Simulation summary

dhcp Cu(0001) surface, t<sub>film</sub> = 4.2 Å | PET-OMat-S (machine-learned potential) | specific surface energy 1.42 J m-2; vs experiment: Cu (Fm-3m): mean surface energy = 1.67 J/m² (near melting point)
alpha-quartz SiO2 (P3221), (0001) surface, 9.1 Å film | PBEsol+D3 (remark: doubtful: it includes the strain energy of another functional's geometry) | specific surface energy 2.41 J m-2; vs experiment: SiO2 (quartz, P3121): mean surface energy = 0.78 J/m² (powder)
monoclinic Nb<sub>2</sub>W<sub>2</sub>CN<sub>3</sub> (Pm), Mn on the W site (next to 2 C and 4 N), substitution level 1/6 | DFT-PBE (remark: doubtful: it includes the strain energy of another functional's geometry) | substitutional energy 0.30 eV
tetragonal Ag<sub>2</sub>ZnSiSe<sub>4</sub> (I-4) | DFT-PBE | c<sub>33</sub> 61.20 GPa | c<sub>44</sub> 22.05 GPa | polycrystalline Poisson's ratio ν (Hill average) 0.348 | polycrystalline longitudinal sound velocity 3.779 km s⁻¹ | aggregate shear-wave velocity V<sub>S</sub> 1.822 km s⁻¹ | Debye temperature derived from elastic moduli 208.9 K
Mg2SnSiN4 (I-4), neutral Sn-on-Si antisite, 40-atom cell, from the pure elements | DFT-PBEsol (remark: doubtful: it includes the strain energy of another functional's geometry) | formation enthalpy 3.42 eV
rutile VO2 (P42/mnm), (100) surface, 6.8 Å film | DFT-PBEsol | electronic DOS in a window of about ±0.2 eV centered on the Fermi energy 0.427 states/eV per atom | DOS spin polarization near E<sub>F</sub> 76.77 % | largest local magnetic moment (spin contribution) 1.057 μ_B
monoclinic KNaTiO<sub>3</sub> (C2/c), neutral K vacancy, vs. pure elements, 36 atoms/cell | DFT (LDA) (remark: doubtful: it includes the strain energy of another functional's geometry) | formation enthalpy 4.46 eV
Ti (P6/mmm), (11-20) surface, 6.8 Å film | DFT-PBE | E<sub>vac</sub> − E<sub>F</sub> 4.38 eV; vs experiment: Ti (P63/mmc): work function = 4.2 eV (photoelectric emission)
monoclinic ordered MoS<sub>0.5</sub>SeTe<sub>0.5</sub> (P2<sub>1</sub>/m), two-dimensional (2D) nanosheet, 1 ML | PET-MAD-S 1.6+D3(BJ) (machine-learned potential) | E<sub>form</sub> -0.63 eV atom⁻¹
orthorhombic ordered AlP<sub>0.25</sub>As<sub>0.75</sub> (Pmm2), Te on the As site (site 2 of 2), substitution level 1/12 | DFT-PBE (remark: doubtful: it includes the strain energy of another functional's geometry) | substitutional energy 1.26 eV
Al<sub>2</sub>BN<sub>3</sub>, neutral Al vacancy in a sheet, cell size N<sub>atoms</sub> = 24 | DFT-PBEsol | vertical height h between the lowest and highest atoms 0.000 Å | average outward movement of the atoms coordinating the defect site 0.213 Å | maximum host-atom displacement Δr<sub>max</sub> 0.214 Å
1T-VTe2 (P-3m1), sheet, 2 layers | PBE+D3(BJ) | mean nearest-neighbour distance 2.674 Å | vertical height h between the lowest and highest atoms 9.970 Å | mean layer spacing 6.486 Å
tetragonal FeCoPd(100) surface (I4mm), t<sub>film</sub> = 5.8 Å | DFT-PBEsol | net magnetic moment μ 1.74 μB per atom
tetragonal HfSnGe<sub>2</sub>O<sub>8</sub> (I-4) | revPBE | computed widest band gap in the vicinity of the Fermi level 1.735 eV | computed occupied-unoccupied gap 1.735 eV
trigonal ordered ZnS<sub>0.75</sub>Te<sub>0.25</sub>(11-20) surface (P3m1), t<sub>film</sub> = 5.9 Å | RPBE | VBM depth below vacuum 5.59 eV
monoclinic Al<sub>3</sub>BP<sub>4</sub> (Cm), neutral Al vacancy (site 2 of 3), vs. pure elements, 32 atoms/cell | DFT-PBE (remark: doubtful: the cell, or its vacuum, may be too small for this result) | formation enthalpy 3.03 eV
monoclinic Ni<sub>3</sub>PdGeSi<sub>3</sub> (Pm) | DFT-PBEsol | E<sub>form</sub> -0.52 eV atom⁻¹
rhombohedral Si<sub>2</sub>CGe(11-20) surface (R3m), t<sub>film</sub> = 3.4 Å | SevenNet-l3i5 (machine-learned potential) | specific surface energy 0.83 J m-2
AlSb (Cmc21), Pb substituting for Al, under +1.2% of biaxial strain in the (11-20) plane, 1 in 16 | DFT-PBE (remark: doubtful) | total spin moment m<sub>s</sub> of the cell 0.176 μ_B | largest local magnetic moment (spin contribution) 0.013 μ_B
fcc Ca(110) surface, t<sub>film</sub> = 9.6 Å | DFT-PBE | electronic DOS in a window of about ±0.2 eV centered on the Fermi energy 1.379 states/eV per atom
B2 MgRh(110) surface, t<sub>film</sub> = 4.4 Å | DFT (LDA) (remark: doubtful: it includes the strain energy of another functional's geometry) | specific surface energy 1.71 J m-2
FeTi2S2Se2 (C2/m) | DFT-PBE | electronic DOS in a window of about ±0.2 eV centered on the Fermi energy 0.558 states/eV per atom
half-Heusler NiMnSb, neutral Mn-on-Ni antisite defect, vs. pure elements, 24 atoms/cell | DFT-PBE (remark: doubtful) | formation enthalpy 0.72 eV
tetragonal LiInTa<sub>2</sub>N<sub>4</sub> (I-4m2), neutral Ta-on-Li antisite defect, cell size N<sub>atoms</sub> = 32 | DFT-PBEsol | average outward movement of the atoms coordinating the defect site -0.021 Å | maximum host-atom displacement Δr<sub>max</sub> 0.143 Å
trigonal ordered InSe<sub>0.5</sub>S<sub>0.5</sub> (P-3m1), neutral S-on-In antisite defect (next to 1 In and 3 S), vs. pure elements, 32 atoms/cell | MACE-MPA-0+D3(BJ) (machine-learned potential) | formation enthalpy 2.23 eV
1T-PtSe<sub>2</sub> (P-3m1), two-dimensional (2D) nanosheet, 5-layer stack | DFT (LDA) (remark: doubtful) | E<sub>vac</sub> − E<sub>F</sub> 5.02 eV
orthorhombic ordered Sn<sub>0.5</sub>Ge<sub>0.5</sub> (Pmma) | PET-OMat-S (machine-learned potential) | E<sub>form</sub> 0.06 eV atom⁻¹
MgCd2Cl6 (P-31m) | WC+SOC | m<sub>e</sub>* 0.39 m₀
trigonal SnGe<sub>2</sub>SeTe<sub>2</sub>(11-20) surface (P3m1), t<sub>film</sub> = 6.4 Å | DFT-PBE (remark: doubtful: the cell's symmetry or starting geometry may have kept it from a lower structure) | conduction band minimum below the vacuum level 4.23 eV
fluorite-type CoSi2 (Fm-3m) | DFT-PBE | electronic DOS in a window of about ±0.4 eV centered on the Fermi energy 0.365 states/eV per atom
orthorhombic Ge<sub>2</sub>PBr (Pmn2<sub>1</sub>) | rev-vdW-DF2 | cell volume per atom 23.4 Å³ per atom
WMoSe2Te2 (Pm), sheet, 2 layers | rev-vdW-DF2 (remark: doubtful) | conduction band minimum below the vacuum level 3.99 eV